First-principles data

the gas-phase conversion of TaF3I2 to TaF2I3 via protonolysis by HI with release of HF was studied in ωB97M-V//ωB97X-D3(BJ) (remark: this method missed its lab check on transition metals' reaction enthalpies), where its reaction enthalpy at 298 K equals 46.4 kJ/mol, its Gibbs energy of reaction at 100 °C and 1 bar equals 52.8 kJ/mol, its Gibbs energy of reaction at 200 °C and 1 bar equals 54.8 kJ/mol, its Gibbs energy of reaction at 300 °C and 1 bar equals 56.7 kJ/mol and its Gibbs energy of reaction at 400 °C and 1 bar equals 58.7 kJ/mol.

Within PW6B95-D3(BJ)//ωB97X-D3(BJ), the gas-phase abstraction Ta(N(CH3)2)5 + CH3 → Ta(CH3NCH2)(N(CH3)2)4 + CH4 (remark: the same calculation in ωB97M-V missed its lab check on transition metals' reaction enthalpies) is found to have a reaction enthalpy at 298 K of -83.1 kJ/mol.